DFT results

Task: estimate the r2SCAN+rVV10 result for polar orthorhombic Hf₀.₂₅Zr₀.₇₅O₂ (space group Pca2₁) (zero pressure, single Zr₂₄Hf₈O₆₄ SQS realization, uniform (no nucleation or domain walls) switching via Pbcm with through-plane O displacement past the cations).
Answer: mean anion shift relative to the cation sublattice 0.693 angstrom and path-averaged dynamical charge of the anion -2.03 e

Q: What does ωB97M-V//ωB97X-D3(BJ) give for gaseous Fe(C6H6)⁻ (anion of: (benzene)iron) (remark: a ground state's spin is unsure; spin-contaminated)?
A: The spin multiplicity of the ground state is 4.

Task: estimate the rev-vdW-DF2//r2SCAN+rVV10 result for the reaction HfCp(NMe2)3 → Hf(C5H5)(NMe2)2* + NMe2* (HfCp(NMe2)3 = (cyclopentadienyl)tris(dimethylamido)hafnium) at a full inhibitor layer of methanethiol (bound by MeSH → CH3S* + ½ H2; 6.3 per nm²), less one molecule per cell, on clean (0001) surface of ruthenium (supercell area of 1.57 nm²) (remark: not checked against measurements; the inhibitors move aside, over an unknown barrier).
Answer: transition-state energy relative to the separated reactants 1.72 eV, energy barrier with respect to the adsorbed state 2.32 eV, ΔE‡ shift of the TS level by the inhibitor (inhibited − uninhibited, best site on each) 3.50 eV and ΔE_rxn (separated reactants → adsorbed products) 1.64 eV

Q: What does optB86b-vdW give for an antiparallel bilayer of CdI2-type CaCl2 on InSe midway between AbbA BaC and AbbA CbA stacking (site letters run upward, cations lowercase and anions uppercase, layers constrained to equal in-plane lattice constants) (remark: not checked against measurements)?
A: The potential step ΔV (upper minus lower vacuum) is 92.9 mV.

Q: What does r2SCAN+rVV10 give for a free-standing (110) slab of tetragonal (P42/nmc) Hf₀.₅Zr₀.₅O₂ with 6 cation layers (3.6 × 3.6 × 5.2 Å cell setting, Hf/Zr ordered in alternate layers, 2 excess O bound as peroxide per 26 Å² of each surface) (remark: not checked against measurements; it may have no barrier to the lower form; only metastable)?
A: The magnitude of the in-plane cation–anion polar displacement at the film center is 0.063 angstrom and the out-of-plane cation–anion polar displacement magnitude δ⊥ at the film center is 0.000 angstrom.

Task: estimate the CCSD(T)//ωB97X-D3(BJ) result for gaseous CuI2 (name: copper diiodide) (remark: not checked against measurements; includes a large, rough spin-orbit shift; a ground state's spin is unsure).
Answer: adiabatic IP 8.60 eV

Task: estimate the rev-vdW-DF2 result for HfF₄ on the bare Ta-terminated θ-TaN(0001) surface (coverage 1.12 per nm², reacted: split into HfF3 (on Ta) and F (on Ta), 1 Hf-F bond opened) (remark: the same calculation in r2SCAN+rVV10 missed its lab check; the surface is metastable, as it has a lower form; other products may be lower).
Answer: E_ads for reactive adsorption from the gas phase (negative if exothermic) -2.27 eV

Q: What does LAK on r2SCAN geometries give for a Zn atom (bonded to 4 O at 1.89 to 2.06 Å) in amorphous oxide with a metal composition of In:Ga:Zn = 2:1:3 (quenched, defect-free, sample ID 1) (remark: such values missed their lab check; a learned potential made the glass)?
A: The ⁶⁷Zn quadrupolar coupling constant C_Q is 32.9 MHz.

Task: estimate the ωB97M-V/SMD//B3LYP-D4 result for the reaction of OH⁻ with GeH(GeH₃)(OH)-H (a germanium cluster model) in water that breaks the Ge–H bond (3 extra explicit H2O, [etchant] = 1 M, associative pathway) (remark: this method missed its lab check; ωB97M-V's barriers for Ge and SiGe are far above those from measured etch rates).
Answer: gas-phase electronic contribution to the activation free energy at 25 °C 3.0 kJ/mol, implicit solvation contribution to the free energy barrier at 25 °C 36.5 kJ/mol, zero-point vibrational energy (ZPVE) contribution to the Gibbs energy of activation at 25 °C 8.3 kJ/mol, ΔH‡_thermal (25 °C, excl. ZPE) -3.7 kJ/mol and entropic component of the activation free energy (−TΔS, 25 °C) 61.7 kJ/mol

Task: estimate the LAK with a full core hole on r2SCAN geometries result for an O atom (neighbours Ga at 1.83 Å (which has 4 O), Zn at 1.87 Å (4 O), Zn at 1.93 Å (4 O)) in amorphous oxide with a metal composition of In:Ga:Zn = 1:1:2 (no defects, quench #4, broadening = 1 eV, energy calibrated to expt. ZnO peak) (remark: not checked against measurements; a learned potential made the glass).
Answer: O K-edge XAS peak cross-section (1st of 2 peaks) 1.12 Mb and oxygen K-edge photoabsorption cross section at peak 2 of 2 0.56 Mb

Q: What does optB88-vdW//r2SCAN+rVV10 give for the reaction [C4H9S]* + MoCl5 → Cl* + [C4H9S]MoCl4* at a full inhibitor layer of butanethiol (bound by BuSH → C4H9S* + ½ H2; 5.6 per nm²) on bare (100) face of TiN (supercell area of 1.78 nm²) (remark: not checked against measurements; in the adsorbed product the ligand only bridges to the surface; other bonds change too; the reference layer relaxed to a lower form)?
A: The ΔE_rxn (separated reactants → adsorbed products) is 0.47 eV.

Task: estimate the r²SCAN result for an O atom (bonded to 2 Ga and 1 Zn; 3.29 Å from the defect) at interstitial H (charge -1; as H on metal; nearest metals Zn at 1.7 Å, Zn at 2.0 Å, Zn at 2.2 Å, Zn at 3.0 Å and Ga at 3.2 Å) in amorphous ternary oxide containing gallium and zinc in a mole ratio of 1 to 5 (remark: not checked against measurements; a learned potential made the glass; usually not the lowest form at this charge; without the cell's charged background, about 0.2 eV higher per unit of positive charge; with the core hole its sign may differ).
Answer: O 1s XPS binding energy shift (initial-state approximation) referenced to the mean of all O sites in the defect-free film 0.12 eV and O 1s binding energy shift in the initial-state approximation, relative to the same atom without the defect -0.06 eV

Q: What does HSE06 on r2SCAN geometries give for Si (Fd-3m) with C on 3.12% of the Si sites (1.5×10²¹ cm⁻³) (periodic array of neutral dopants, at the undoped r2SCAN lattice, no spin-orbit coupling) (remark: this method missed its lab check)?
A: The theoretical doped-minus-undoped band gap difference using the host-like band edges is 0.018 eV.

Q: What does r2SCAN ΔSCF on r2SCAN+rVV10 geometries give for an O atom (in C4H11OSi; bonded to C and Si; accepting an H bond from O) of the adsorbed product of the step O-H* + SiMe3(OEt) → O-SiMe2(OEt)* + CH4 on amorphous SiO₂ with a surface OH density of 4.1 nm⁻² (θ = 0.69 nm⁻²) (remark: not checked against measurements; one small patch, and a learned potential made the glass; the surface is metastable, as it has a lower form; the product may have lower forms)?
A: The core-level O 1s binding-energy shift (relative to O bonded to C and Si in gaseous SiMe3(OEt)) is 0.61 eV, the initial-state part of the O 1s shift (relative to O bonded to C and Si in gaseous SiMe3(OEt)) is 1.37 eV and the final-state (screening) part of the O 1s shift (relative to O bonded to C and Si in gaseous SiMe3(OEt)) is -0.76 eV.

Task: estimate the PBEsol (partly with r2SCAN force constants) + T-matrix and Boltzmann transport result for the C interstitial (Cᵢ) in Ge (charge state +1, 1 unpaired electron, free-carrier scattering neglected, defect concentration 1 × 10²⁰ cm⁻³) (remark: the same calculation in r2SCAN missed its lab check on dopants that give free carriers; leaves out scattering by the defect's spin or reorientation; rough, as its electronic state depends on the k-points; the host's gap nearly or wholly closes in this functional; the force constants are rough; sensitive to a small gap between the defect's levels).
Answer: mean inverse phonon lifetime at 0.5 THz from defect-induced force-constant changes alone 0.17 ns⁻¹, mean inverse phonon lifetime at 1 THz from defect-induced force-constant changes alone 4.6 ns⁻¹, mean inverse phonon lifetime at 1.5 THz from defect-induced force-constant changes alone 120 ns⁻¹, mean inverse phonon lifetime at 2 THz from defect-induced force-constant changes alone 67 ns⁻¹, mean inverse phonon lifetime at 3 THz from defect-induced force-constant changes alone 51 ns⁻¹ and mean inverse phonon lifetime at 4 THz from defect-induced force-constant changes alone 8.3 ns⁻¹

Q: What does ωB97M-V//ωB97X-D3(BJ) give for the dissociative attachment process e + SOI₂ → I⁻ + SOI in the gas phase (remark: not checked against measurements)?
A: The 0 K thermochemical limit for the reaction is -2.03 eV.

Task: estimate the rev-vdW-DF2//r2SCAN+rVV10 result for MoO2Cl2 adsorbed on a full inhibitor layer of butanethiol (bound by BuSH + OH* → C4H9S* + H2O; 3.3 per nm²) on amorphous HfO2 with 6.7 OH per nm² (1.19 nm² cell) (remark: not checked against measurements; includes a rearrangement of the surface; one patch of a glass that a learned potential made).
Answer: molecular adsorption energy (negative if bound) -1.05 eV

Task: estimate the HSE06 on r2SCAN geometries result for slip by 1/2[1-10] on (111) in GaSb (space group F-43m) (in the shuffle set, with 10×10²⁰ free electrons per cm³) (remark: not checked against measurements; the cell has little or no gap).
Answer: unstable stacking fault energy γ_usf with in-plane relaxation also allowed 678 mJ/m²

Task: estimate the vdW-DF2 result for Co₂(CO)₈/CoSi₂(111), clean surface, Si-Co-Si trilayer termination (intact molecule, surface coverage 0.91 nm^-2) (remark: not checked against measurements; at best metastable, as a reacted form is lower in r2SCAN+rVV10).
Answer: adsorption energy E_ads (negative = exothermic) 0.08 eV

Task: estimate the r2SCAN-D4//ωB97X-D3(BJ) result for gaseous Pt(MeCp) (name: (methylcyclopentadienyl)platinum).
Answer: adiabatic IP 6.98 eV

Task: estimate the DD-PBE0 result for the N_O defect in a-In-Ga-Zn-O with a cation ratio of In:Ga:Zn = 3:1:1 (at EF = E_CBM, against ½N₂ and ½O₂) (remark: a learned potential made the glass; not checked against measurements, and a related check on crystals missed; a single hole may be bound too weakly).
Answer: standard deviation of the defect formation energy across sites (q = 0) 0.29 eV

Task: estimate the harmonic transition-state theory on optB88-vdW//rev-vdW-DF2 result for H loss from adsorbed Mo(NH₂)(OH) to give MoO(NH₂)* and H* on β-Mo₂N(001) with Mo/N termination (remark: the same calculation in rev-vdW-DF2 missed its lab check on barriers).
Answer: common logarithm of the rate constant of the back reaction in s⁻¹ per site, at 300 °C and unit coverages -0.6

Task: estimate the r2SCAN+rVV10 result for P21/c ZrO₂ with 12.5% Ge on the cation sublattice in a layered arrangement that sequentially fills neighboring cation planes normal to the polar-phase a axis (Zr₂₈Ge₄O₆₄ cell at its equilibrium lattice parameters).
Answer: one third of the trace of the static dielectric tensor at fixed strain 20.0, lowest eigenvalue of the clamped static dielectric tensor 16.5, second-largest principal static permittivity at constant strain 20.7 and ε_max^S (static, largest principal value) 22.6

Task: estimate the LAK ΔSCF on r2SCAN geometries result for a Zn atom (neighbours O at 2.04, 2.07, 2.08 and 2.11 Å; H at 1.71 Å; nearest metal Zn at 2.66 Å; 1.71 Å from the defect) at interstitial H (charge -1; as H on metal; nearest metals Zn at 1.7 Å, In at 1.9 Å, Zn at 2.4 Å, In at 3.1 Å and Ga at 3.5 Å) in amorphous InGaZnO4 (remark: not checked against measurements; a learned potential made the glass; usually not the lowest form at this charge; without the cell's charged background, about 0.2 eV higher per unit of positive charge).
Answer: XPS chemical shift ΔEb of the Zn 2p level relative to its mean in the defect-free film -0.09 eV